Calculated properties

Crystal	Case	Method	Remark	Gallium-71 quadrupolar coupling C_Q [MHz]	EFG asymmetry parameter η
amorphous gallium zinc oxide with an atomic Ga:Zn ratio of 2:1	Ga atom (neighbours O at 1.81, 1.86, 1.91 and 1.92 Å; nearest metal Ga at 2.78 Å; 2.18 Å from the defect) at an O vacancy (charge +2; the missing O was bonded to 3 Ga; nearest metals Ga at 2.2 Å, Ga at 2.2 Å, Ga at 2.8 Å, Ga at 3.3 Å and Zn at 3.4 Å)	LAK on r²SCAN geometries	such values missed their lab check; a learned potential made the glass; includes a lasting rearrangement of the glass	38.2	0.47